- Y3RhIr2 (P4/mmm): r²SCAN Y 4d electron count per atom (filled states) 2.1, normalized first moment of the occupied Y 4d projected density of states about E_F -2.75 eV, Rh 4d electron count per atom (filled states) 8.5, normalized first moment of the occupied Rh 4d projected density of states about E_F -2.37 eV, Ir 5d electron count per atom (filled states) 8.1, normalized first moment of the occupied Ir 5d projected density of states about E_F -2.58 eV
- Zr4InGeN2 (P-6m2): r²SCAN Zr 4d electron count per atom (filled states) 2.8, normalized first moment of the occupied Zr 4d projected density of states about E_F -3.01 eV, In 5s electron count per atom (filled states) 1.1, normalized first moment of the occupied In 5s projected density of states about E_F -5.72 eV, In 5p electron count per atom (filled states) 2.2, normalized first moment of the occupied In 5p projected density of states about E_F -2.79 eV
- Y2Rh3ZnSi4 (P-4m2): r²SCAN Si 3p electron count per atom (filled states) 2.9, normalized first moment of the occupied Si 3p projected density of states about E_F -3.58 eV
- Ag2TcBr6 (R-3): r2SCAN+rVV10 Ag 4d electron count per atom (filled states) 9.9, occupied Ag 4d band center relative to the valence band maximum -2.05 eV, Tc 4d electron count per atom (filled states) 5.3, occupied Tc 4d band center relative to the valence band maximum -3.15 eV, Br 4p electron count per atom (filled states) 5.3, occupied Br 4p band center relative to the valence band maximum -2.54 eV
- NpCr2Ge2 (Immm): r²SCAN Np 6d electron count per atom (filled states) 2.4, normalized first moment of the occupied Np 6d projected density of states about E_F -2.90 eV, Np 5f electron count per atom (filled states) 4.1, normalized first moment of the occupied Np 5f projected density of states about E_F -0.83 eV, Cr 3d electron count per atom (filled states) 5.0, normalized first moment of the occupied Cr 3d projected density of states about E_F -1.88 eV
- CuCr(PO4)2 (P2_1/m): r2SCAN+U Cu 3d electron count per atom (filled states) 9.1, occupied Cu 3d band center relative to the valence band maximum -3.35 eV, Cr 3d electron count per atom (filled states) 3.9, occupied Cr 3d band center relative to the valence band maximum -3.27 eV, P 3p electron count per atom (filled states) 1.0, occupied P 3p band center relative to the valence band maximum -5.64 eV
- RaCo2N2 (I4/mcm): r²SCAN Co 3d electron count per atom (filled states) 7.6, normalized first moment of the occupied Co 3d projected density of states about E_F -2.30 eV, N 2p electron count per atom (filled states) 4.3, normalized first moment of the occupied N 2p projected density of states about E_F -5.11 eV
- TiRhIr4 (Cmmm): r²SCAN Ti 3d electron count per atom (filled states) 2.8, normalized first moment of the occupied Ti 3d projected density of states about E_F -2.58 eV, Rh 4d electron count per atom (filled states) 8.2, normalized first moment of the occupied Rh 4d projected density of states about E_F -3.16 eV, Ir 5d electron count per atom (filled states) 7.9, normalized first moment of the occupied Ir 5d projected density of states about E_F -3.51 eV
- ScCu4Zn4 (I4/mmm): r²SCAN Sc 3d electron count per atom (filled states) 2.2, normalized first moment of the occupied Sc 3d projected density of states about E_F -2.09 eV, Cu 3d electron count per atom (filled states) 9.8, normalized first moment of the occupied Cu 3d projected density of states about E_F -3.30 eV, Zn 3d electron count per atom (filled states) 10, normalized first moment of the occupied Zn 3d projected density of states about E_F -7.65 eV
- Sn2Bi (Fmmm): r2SCAN+rVV10 Bi 6p electron count per atom (filled states) 3.1, normalized first moment of the occupied Bi 6p projected density of states about E_F -2.93 eV
- C18H28FeN14O2Se2 (P-1): r2SCAN+rVV10 N 2p electron count per atom (filled states) 3.0, occupied N 2p band center relative to the valence band maximum -5.61 eV, H 1s electron count per atom (filled states) 0.6, occupied H 1s band center relative to the valence band maximum -7.10 eV, Se 4p electron count per atom (filled states) 4.3, occupied Se 4p band center relative to the valence band maximum -2.37 eV
- FeRh2 (Cm): r²SCAN Fe 3d electron count per atom (filled states) 6.5, normalized first moment of the occupied Fe 3d projected density of states about E_F -3.29 eV, Rh 4d electron count per atom (filled states) 8.3, normalized first moment of the occupied Rh 4d projected density of states about E_F -2.99 eV